Computed values

Within r²SCAN on r²SCAN+rVV10 geometries, a freestanding (001)-oriented HfO$_2$ thin film 3 cation layers thick, cut from the ferroelectric orthorhombic Pca2_1 phase (polarization along c, 1 F⁻ adsorbed on the positive surface and 1 O replaced by F on the negative surface per 26 Å² cell) (remark: not checked against measurements; the bare film is only metastable) is found to have an energy change from the bare film (per pair of charges put on the faces, taking up HF and giving off H2O, negative if favorable) of -4.249 eV.
An N atom (in C8H26N4Sn; bonded to H, 2 C and Sn; donating an H bond to O; N-C 1.47 Å, N-Sn 2.44 Å) of reacted Sn(NMe2)4 (turned into C8H26N4Sn (with H2 from the slab, on Ge)) on (OH + H)/Si$_{0.5}$Ge$_{0.5}$(100) (Si–OH and Ge–H on each dimer, alternate sides of the row) (at a coverage of 0.82/nm²) was studied in PBEsol ΔSCF on r²SCAN+rVV10 geometries (remark: not checked against measurements; one random arrangement of the alloy; other products may be lower), where its core-level N 1s binding-energy shift (relative to N bonded to 2 C and Sn in gaseous Sn(NMe2)4) equals 0.78 eV.
gaseous PMe2(iPr) (name: isopropyldimethylphosphine) was studied in binary-encounter-Bethe (BEB) theory on G0W0 levels//ωB97X-D3(BJ) (remark: not checked against measurements), where its total electron-impact ionization cross section at 10 eV equals 0.372 Å², its total electron-impact ionization cross section at 12 eV equals 1.05 Å², its total electron-impact ionization cross section at 15 eV equals 3.02 Å², its total electron-impact ionization cross section at 20 eV equals 7.61 Å², its total electron-impact ionization cross section at 30 eV equals 14.0 Å² and its total electron-impact ionization cross section at 50 eV equals 18.8 Å².
Within PBEsol on HSE06 geometries, C on O's site next to Mg on Al's site in alpha-Al2O3 (R-3c) (charge -1, spin 1, about C1 symmetry, nucleus: O with 4 Al at 1.85 to 2.00 Å, 2.66 Å from the atom with the most spin) is found to have an isotropic ¹⁷O hyperfine coupling a of -9.07 MHz, an axial ¹⁷O hyperfine coupling b (A∥ = a + 2b) of -4.10 MHz, a quadrupole coupling eQVzz/h of ¹⁷O of 2.37 MHz and a net spin on the atom (in its Voronoi cell) of 0.051 electrons.
the reaction Cu(hfac)(cod)* → Cu(hfac)* + cod* on Al-terminated θ-CuAl2(001) precovered with 3.8 CH3 per nm² (1.83 nm² cell, cod: 1,5-cyclooctadiene, hfac: hexafluoroacetylacetonate) was studied in harmonic transition-state theory on rev-vdW-DF2 (remark: this method missed its lab check on clean surfaces' barriers; the saddle has no imaginary mode on a rigid slab; the surface itself rearranges; the search may have missed a lower arrangement of the layer; may be too fast, as any rise to the separated fragments isn't counted; further bonds break past the saddle), where its log10 of the reaction probability per collision from the gas (300 °C, if the layer doesn't block it) equals 0.0.
Within DD-PBE0, the O-site F dopant in amorphous InGaZnO (In/Ga/Zn = 5/1/6) (O site, original bond lengths 1.84 Å (Ga), 2.06 Å (In), 2.16 Å (In)) (remark: a learned potential made the glass; not checked against measurements; one site in one model; one of its charges may have a lower form; includes a lasting rearrangement of the glass) is found to have a transition level below conduction band (+1/-1) of -0.62 eV.
Within r²SCAN+rVV10, the reaction Si-O + HCl → Si-Cl + H-O of one molecule with one Si-O bond in normal-density amorphous SiO$_2$ generated by bond switching (single typical site: bond length 1.62 Å, Si under attack with 4 O neighbors, departing O with 2 Si neighbors and a bond angle of 156°) (remark: the glass is a bond-switching model) is found to have a zero-point correction to the energy of the molecule beside the bond before it reacts (relative to the free gas and the empty glass) of 0.05 eV.
Within HSE06 on r²SCAN geometries, an O atom (bonded to 1 In and 3 Zn; 3.24 Å from the defect) at interstitial H (charge -1; as H on metal; nearest metals Zn at 1.8 Å, In at 2.0 Å, Zn at 2.8 Å, Zn at 3.0 Å and In at 3.0 Å) in amorphous In-Zn oxide (In:Zn = 1:2) (remark: such values missed their lab check; a learned potential made the glass; usually not the lowest form at this charge) is found to have a quadrupole coupling C_Q of ¹⁷O of -1.83 MHz.
Within RPBE, a single Pd adatom at an A step (with a square microfacet) of Co(0001) is found to have a distance to the nearest Co atom (at the step's foot) of 2.58 Å, a Bader charge (at the step's foot) of -0.31 e and a magnitude of its Hirshfeld spin moment (at the step's foot) of 0.34 μB.
The band of the C-C stretch of CH3 bonded to C (mixed with the rock of CH3 bonded to C; the 2nd highest in wavenumber of 3 such; one mode per cell) at the reacting site before the step O-H* + O-SiH2(NHtBu)* → (O)2SiH2* + tBuNH2 (earlier: SiH2(NHtBu)2 binds at O-H and loses NHtBu as tBuNH2) on a-InGaZnO$_4$ surface at a coverage of 6.9 OH/nm² (computational cell 1.2 nm² in area) was studied in rev-vdW-DF2 (remark: one small patch, and a learned potential made the glass), where its mean length of the stretching bonds equals 1.537 Å.
Within r²SCAN on r²SCAN+rVV10 geometries, a freestanding (001)-oriented Hf$_{0.5}$Zr$_{0.5}$O$_2$ thin film 6 cation layers thick, cut from the ferroelectric orthorhombic Pca2_1 phase (polar axis ∥ c, Hf–Zr alternating planes, 1×2 cell, 2(OH⁻ on +P face + H⁺ on −P face), 1 Mg on Hf and 1 V_O per 53 Å² cell, dopants at the +P surface, in its outermost cation layer) (remark: not checked against measurements) is found to have a solution energy (taking up rock-salt MgO and giving off monoclinic HfO2) of 0.232 eV per Mg.
Within DFT-PBEsol, a superlattice of alternating (111) layers of perovskite BaTiO$_3$ and BaZrO$_3$ (3/1 cation monolayers per period, unstressed, P1 phase, a ≤ b ≤ c in pseudocubic notation) (remark: the same calculation in PBEsol on the r2SCAN+rVV10 structure missed its lab check; functionals give different space groups) is found to have an optical permittivity along a of 5.96, an optical permittivity along b of 5.91 and an optical permittivity along c of 5.80.
A free-standing (0001) slab, 1.47 nm thick, of Ta$_2$N (ditantalum nitride) (P-3m1) ([11-20] transport at 300 K, 9 atomic layers, two Ta-terminated surfaces with an as-cut outer Ta–N interlayer distance of 1.26 Å) was studied in PBEsol on rescaled r²SCAN geometries (remark: not checked against measurements), where its ballistic conductance per width (Fermi level shifted by -0.2 eV) equals 13.0 G₀/nm, its ballistic conductance per width (Fermi level shifted by -0.1 eV) equals 11.5 G₀/nm, its ballistic conductance per width (Fermi level shifted by +0.1 eV) equals 9.24 G₀/nm and its ballistic conductance per width (Fermi level shifted by +0.2 eV) equals 10.3 G₀/nm.
cyclo[C(CH$_2$CH$_3$)CH$_2$CH$_2$CH$_2$CH](ads) on NiAl(100), Al-terminated was studied in rev-vdW-DF2, where its zero-point energy change on adsorption equals -0.06 eV, its net Bader charge on the adsorbate equals -1.46 e, its work function change on adsorption (one adsorbate per 1.0 nm²) equals -0.34 eV and its highest harmonic wavenumber of the adsorbate equals 3000 cm-1.
Within DFT (LDA), wurtzite Al$_{0.67}$Sc$_{0.33}$N alloyed with Si at 2.08% of the metal sites and C at 2.08% of the non-metal sites (zero stress, single Al$_{31}$Sc$_{16}$SiCN$_{47}$ SQS, lowest-energy unconstrained switching path found, 48 f.u. reversed) (remark: not checked against measurements) is found to have a switching barrier of 57.5 meV per formula unit.
An In atom (with a share of the trapped electrons; neighbours O at 2.16, 2.17 and 2.57 Å; H at 1.74 Å; nearest metal In at 2.76 Å; 1.53 Å from the defect) at an O vacancy with one H 2.4 Å away (charge -1; as H on metal; the missing O was bonded to 2 In, 1 Ga and 1 Zn; the metals nearest to the vacant site are In at 1.5 Å, In at 1.8 Å, Zn at 2.6 Å, Ga at 2.9 Å and Zn at 3.7 Å) in amorphous In-Ga-Zn oxide (In:Ga:Zn = 5:1:3) was studied in DFT-r2SCAN (remark: such values missed their lab check, which had only other elements; a learned potential made the glass; it may ionize in a larger cell; metals trap two of the electrons, and in HSE06 such forms are almost never as stable as charge +1), where its quadrupole coupling C_Q of ¹¹⁵In equals -384 MHz and its field-gradient asymmetry η equals 0.60.
Within r²SCAN+rVV10//rev-vdW-DF2, the reaction Ir(EtCp)(cod)* → Ir(EtCp)* + cod* on Ir(211) precovered with 1.1 (EtCp) per nm² (1.82 nm² cell, cod: 1,5-cyclooctadiene) (remark: the same calculation in rev-vdW-DF2 missed its lab check on clean surfaces' barriers; the layer rearranges into a higher form than its reference, and a lower one may exist; close to its periodic image, so may depend on the cell's size; the search may have missed a lower arrangement of the layer; the clean surface was searched harder than the layer; only an estimate, as no saddle converged) is found to have an energy of the transition state less that on the clean surface, both relative to the gas of 0.91 eV.
An F atom (bonded to Si of the surface; F-surface Si 1.61 Å) of reacted XeF2 (split into Xe (with no bond to the surface) and 2 × F (on Si)) on Si(111), with one Cl on each top Si atom (coverage 0.87 per nm²) was studied in PBEsol ΔSCF on r²SCAN+rVV10 geometries (remark: not checked against measurements; other products may be lower), where its core-level F 1s binding-energy shift (relative to F bonded to Xe in gaseous XeF2) equals -1.06 eV.
the reaction TiCpCl3* → TiCl3* + (Cp)* on Al-terminated Al3Ti(110) precovered with 17.1 H per nm² (1.4 nm² cell) was studied in harmonic transition-state theory on r²SCAN+rVV10//rev-vdW-DF2 (remark: the same calculation in rev-vdW-DF2 missed its lab check on clean surfaces' barriers; the layer rearranges into a higher form than its reference, and a lower one may exist; the search may have missed a lower arrangement of the layer; the path may rise further; only an estimate, as no saddle converged; may be too fast, as any rise to the separated fragments isn't counted), where its log10 of the forward rate constant in s⁻¹ (200 °C) equals -1.8, its log10 of the forward rate constant in s⁻¹ (300 °C) equals 0.8 and its log10 of the forward rate constant in s⁻¹ (400 °C) equals 2.6.
La migration by the vacancy mechanism in MoP (P-6m2) (on Mo's site, paired with a vacancy of Mo) was studied in PBEsol on r²SCAN geometries (remark: not checked against measurements; a structure wasn't relaxed in its final electronic state), where its solute-vacancy binding energy (positive if they attract) equals 0.49 eV.
diamond (Fd-3m) with Sb on 1.56% of the C sites (2.8×10²¹ cm⁻³) (periodic array of neutral dopants, at the undoped r2SCAN lattice, no spin-orbit coupling) was studied in TASK on r²SCAN geometries (remark: the same calculation in HSE06 missed its lab check), where its optical effective mass (undoped host with as many electrons in rigid bands) equals 0.403 m_e and its unscreened plasma energy (undoped host with as many electrons in rigid bands) equals 3.08 eV.
Within LAK on r²SCAN geometries, an In atom (bonded to 5 O at 2.05 to 2.39 Å) in amorphous In-Ga-Zn-O (In:Ga:Zn = 1:4:1) (melt-quench model no. 8, without defects) (remark: such values missed their lab check, which had only other elements; a learned potential made the glass) is found to have a quadrupole coupling C_Q of ¹¹⁵In of -195 MHz.
The band of the Si-N stretch of N bonded to three Ga and Si (mixed with the symmetric Ga-N stretch of N bonded to three Ga and Si; one mode per cell) at the reacting site after the step SiMe3(NMe2) → SiMe3* + NMe2* on pristine GaN(10-10) (computational cell 1.0 nm² in area) was studied in rev-vdW-DF2 (remark: the product may have lower forms), where its mean length of the stretching bonds equals 1.814 Å.
Within optB88-vdW on rev-vdW-DF2 geometries, an ordered monolayer of the phosphonic acid C6H6F9O3P (R-PO(OH)2 → RPO3H* + ½ H2, R = 1H,1H,2H,2H-perfluorohexyl) on bare Al(111) (remark: this kind of calculation missed its lab check) is found to have a packing density with the lowest energy per molecule (out of 2.42, 2.9 and 3.63) of 3.63 molecules/nm².
Ta on Ga's site in luzonite Ga3AlAs4 (P-43m) (an ordered alloy) was studied in DFT-HSE06 (remark: a charge may not be stable), where its highest stable charge equals 2 e.
Within DD-PBE0 on HSE06 geometries, substitutional nitrogen on the oxygen site next to substitutional nitrogen on the oxygen site (N$_\text{O}$–N$_\text{O}$) in rock-salt magnesium oxide (charge +3, spin 1/2, about C2v symmetry, nucleus: Mg with 4 O at 1.89 to 2.11 Å and 2 N at 1.98 to 2.54 Å, 2.54 Å from the atom with the most spin, mean of 2 alike) (remark: the isotropic part lacks core polarization) is found to have an isotropic ²⁵Mg hyperfine coupling a of -12.3 MHz and an axial ²⁵Mg hyperfine coupling b (A∥ = a + 2b) of -1.60 MHz.
An O atom (neighbours Ga at 1.82 Å (which has 4 O), Zn at 1.91 Å (4 O), Zn at 1.97 Å (4 O)) in amorphous In-Ga-Zn-O (In:Ga:Zn = 1:3:6) (quenched structure 6, no defects, broadening of 1 eV, energy axis shifted so the ZnO peak matches experiment) was studied in r²SCAN with a full core hole (remark: such values missed their lab check; a learned potential made the glass), where its onset of the O K-edge absorption (where the cross-section reaches 0.25 Mb) equals 532.30 eV, its centroid of the O K-edge absorption (over 528 to 548 eV) equals 538.61 eV, its peak energy of the O K-edge absorption (1st of 2 peaks) equals 535.7 eV and its peak energy of the O K-edge absorption (2nd of 2 peaks) equals 543.2 eV.
Within r²SCAN+rVV10, Ir on Cd's site in Mg3CdTe4 (P-43m) (an ordered alloy) is found to have a Bader charge of the Ir atom (defect charge +2) of -0.18 e, a Bader charge of the Ir atom (defect charge +1) of -0.15 e, a Bader charge of the Ir atom (defect charge 0) of -0.10 e and a Bader charge of the Ir atom (defect charge -1) of -0.29 e.
The reaction O-SnBr3* + H2O → O-SnBr2(OH)* + HBr (co-reactant's ligand exchange; following O-H* + SnBr4 → O-SnBr3* + HBr; the grafted Sn is bonded to one O and one OH of the surface) on bixbyite In$_2$O$_3$(111) with a bridging hydroxyl coverage of 3.4 OH/nm² (slab model with a 1.78 nm² lateral cell) was studied in transition-state theory on ωB97M-V//r²SCAN+rVV10 (remark: r2SCAN+rVV10 missed its lab check on barriers; a higher saddle may lie on the way; a lower path may exist; the barrier may be largely the molecule's release from another site; the products lie above the transition state), where its log10 of the rate of crossing the barrier in s⁻¹ (from the gas at 1 Torr, per free site, 200 °C) equals -1.3, its log10 of the rate of crossing the barrier in s⁻¹ (from the gas at 1 Torr, per free site, 300 °C) equals -0.5, its log10 of the rate of crossing the barrier in s⁻¹ (from the gas at 1 Torr, per free site, 400 °C) equals 0.1, its log10 of the rate constant of crossing the barrier in s⁻¹ (from the adsorbed state, 100 °C) equals -4.9, its log10 of the rate constant of crossing the barrier in s⁻¹ (from the adsorbed state, 200 °C) equals -0.9 and its log10 of the rate constant of crossing the barrier in s⁻¹ (from the adsorbed state, 300 °C) equals 1.7.
An interstitial carbon atom next to the aluminum vacancy (C$_\text{i}$–V$_\text{Al}$) in Al$_5$Mo (R-3c) (vacancy on the 18e Al site, in a hole beside the vacant site) was studied in r²SCAN + defect scattering theory (remark: not checked against measurements), where its residual resistivity in the dilute limit (averaged over directions) equals 43.0 μΩ cm per at.%, its residual resistivity in the dilute limit (along a) equals 44.2 μΩ cm per at.% and its residual resistivity in the dilute limit (along c) equals 40.7 μΩ cm per at.%.
substitutional Mo at the W site in a freestanding 2H-WSe$_2$ monolayer under a tensile biaxial strain of 2% was studied in r²SCAN+rVV10, where its most stable charge with Fermi level in mid gap equals 0.00 e.
Within RPBE//r²SCAN+rVV10, the ligand transfer F* + SiBr4 → Br* + SiFBr3, which hands Br to a top Al atom (originally bonded to 6 F) on α-AlF$_3$(01-12), six-coordinated site (periodic surface cell, 1.92 nm² in area) (remark: not checked against measurements) is found to have an adsorption energy before reaction (negative if bound) of 0.94 eV, a reaction energy (from the separated reactants to the separated products) of 0.02 eV, a reaction energy (from the separated reactants to the adsorbed products, before desorption) of 0.61 eV and a desorption energy of the gaseous product of -0.59 eV.